orthorhombic germanium monosulfide (001)/cubic strontium oxide (100) heterojunction by r2SCAN+rVV10 with HSE06 band edges -> valence offset (film less substrate) 1.73 eV, conduction offset (film less substrate) -1.35 eV
rhombohedral aluminum carbide (0001)/orthorhombic lanthanum yttrium oxide (110) heterojunction by r2SCAN+rVV10 with HSE06 band edges -> valence offset (film less substrate) 2.07 eV, conduction offset (film less substrate) -2.14 eV
cubic Ca3BiN(110)/cubic titanium cobalt antimonide (110) heterojunction by r2SCAN+rVV10 with HSE06 band edges -> valence offset (film less substrate) 0.296 eV, conduction offset (film less substrate) -0.395 eV
Pnma Ba3GeO(010) on C2/c BiVO4(010) by r2SCAN+rVV10 with HSE06 band edges -> valence offset (film less substrate) 2.87 eV, conduction offset (film less substrate) 0.311 eV
trigonal actinium oxide (01-11)/tetragonal Rb2HgO2(101) heterojunction by r2SCAN+rVV10 with HSE06 band edges -> valence offset (film less substrate) 0.0303 eV, conduction offset (film less substrate) 1.52 eV
cubic sodium sulfide (111)/cubic sodium selenide (111) heterojunction by r2SCAN+rVV10 with HSE06 band edges -> valence offset (film less substrate) -0.520 eV, conduction offset (film less substrate) 0.118 eV
Pnma Ca2SiO4(100) on Fd-3m Ge(110) by r2SCAN+rVV10 with HSE06 band edges -> valence offset (film less substrate) -3.25 eV, conduction offset (film less substrate) 2.01 eV
R-3c FeBO3(0001) on R-3c Al2O3(0001) by r2SCAN+rVV10 with HSE06 band edges -> valence offset (film less substrate) -1.33 eV, conduction offset (film less substrate) -5.79 eV
cubic strontium manganite (110)/cubic silicon(110) heterojunction, lattice match 2 by r2SCAN+rVV10 with HSE06 band edges -> valence offset (film less substrate) -1.32 eV, conduction offset (film less substrate) -0.490 eV
scheelite calcium tungstate (112)/cubic silicon(111) heterojunction, lattice match 2 by r2SCAN+rVV10 with HSE06 band edges -> valence offset (film less substrate) -4.93 eV, conduction offset (film less substrate) -0.464 eV
orthorhombic KAs(001)/cubic barium stannate (100) heterojunction by r2SCAN+rVV10 with HSE06 band edges -> valence offset (film less substrate) 2.57 eV, conduction offset (film less substrate) 1.33 eV
rhombohedral RbLaO2(10-14)/orthorhombic calcium chloride (110) heterojunction by r2SCAN+rVV10 with HSE06 band edges -> valence offset (film less substrate) 3.17 eV, conduction offset (film less substrate) 0.875 eV
rock-salt magnesium oxide (100)/cubic aluminum arsenide (100) heterojunction, lattice match 2 by r2SCAN+rVV10 with HSE06 band edges -> valence offset (film less substrate) -2.93 eV, conduction offset (film less substrate) 1.78 eV
A-type neodymium oxide (0001)/cubic germanium(111) heterojunction by r2SCAN+rVV10 with HSE06 band edges (remark: 4f levels left out) -> valence offset (film less substrate) -3.79 eV, conduction offset (film less substrate) 0.812 eV
tetragonal Ca2ZnN2(001)/tetragonal platinum(II) sulfide (101) heterojunction by r2SCAN+rVV10 with HSE06 band edges -> valence offset (film less substrate) 0.724 eV, conduction offset (film less substrate) 0.756 eV
I4mm BaSrTi2O6(110) [perovskite (100)] on Pbam Bi2Al4O9(001), fit 2 by r2SCAN+rVV10 with HSE06 band edges -> valence offset (film less substrate) -0.142 eV, conduction offset (film less substrate) -0.697 eV
cubic strontium sulfide (100)/cubic gallium phosphide (110) heterojunction by r2SCAN+rVV10 with HSE06 band edges -> valence offset (film less substrate) -0.387 eV, conduction offset (film less substrate) 0.817 eV
orthorhombic molybdenum trioxide (100)/orthorhombic Gd3NbO7(010) heterojunction by r2SCAN+rVV10 with HSE06 band edges (remark: 4f levels left out) -> valence offset (film less substrate) -1.14 eV, conduction offset (film less substrate) -2.19 eV
cubic gallium arsenide (110)/tetragonal silver gallium sulfide (101) heterojunction by r2SCAN+rVV10 with HSE06 band edges -> valence offset (film less substrate) 0.913 eV, conduction offset (film less substrate) -0.0518 eV
orthorhombic SrCaGe(001)/monoclinic zinc diarsenide (100) heterojunction by r2SCAN+rVV10 with HSE06 band edges -> valence offset (film less substrate) 0.370 eV, conduction offset (film less substrate) 0.346 eV
P-42m AgIn5Se8(001) on Fm-3m MgO(100) by r2SCAN+rVV10 with HSE06 band edges -> valence offset (film less substrate) 0.784 eV, conduction offset (film less substrate) -4.73 eV
enargite Cu3AsS4(010)/hexagonal molybdenum ditelluride (0001) heterojunction by r2SCAN+rVV10 with HSE06 band edges -> valence offset (film less substrate) 0.0658 eV, conduction offset (film less substrate) -0.173 eV
P-3m1 Li2CeN2(0001) on Pnma SrY2O4(100) by r2SCAN+rVV10 with HSE06 band edges -> valence offset (film less substrate) 2.68 eV, conduction offset (film less substrate) 0.0565 eV
Amm2 BaTiO3(100) on P4mm PbTiO3(100) by r2SCAN+rVV10 with HSE06 band edges -> valence offset (film less substrate) -1.09 eV, conduction offset (film less substrate) -0.437 eV